Computed values

Calculations on Zr3Ti2Ag (P4/mmm) with HISS yield a calculated bandgap energy of 0.00 eV.
With HSE06, we obtain for Cu2CdSnTe4 (I-42m) (uniaxial [100] strain of +2.25%, laterally clamped) a calculated bandgap energy of 0.65 eV.
With r2SCAN+rVV10, we obtain for CsCl-type IrAl (+1.5% isotropic strain within the (110) plane) a calculated bandgap energy of 0.00 eV.
Calculations on In3Al2N4Sb (R3m) with LDA yield a calculated bandgap energy of 0.00 eV.
Calculations on Nb3Au (P4/mmm) with MS2 yield a calculated bandgap energy of 0.00 eV. As measured, Nb3Au (A15, Pm-3n) has a band gap of 0 eV (a metal, no gap).
With HSE06, we obtain for Ti2WIn (P4/mmm) (uniaxial [110] strain of +3%, laterally clamped) a calculated bandgap energy of 0.00 eV.
Calculations on antifluorite disodium sulfide with PBEsol yield a calculated bandgap energy of 2.44 eV.
With AM05, we obtain for CuSiAsS (R3m) a calculated bandgap energy of 0.29 eV.